| crystal | theory | remark | reaction energy of formation from gaseous CH4 and gaseous H2 [eV] |
|---|---|---|---|
| CH3CC adsorbed on the (111) facet of CoSi2 with Si as the terminating layer | r2SCAN+rVV10//rev-vdW-DF2 | the same calculation in rev-vdW-DF2 missed its lab check | 3.91 |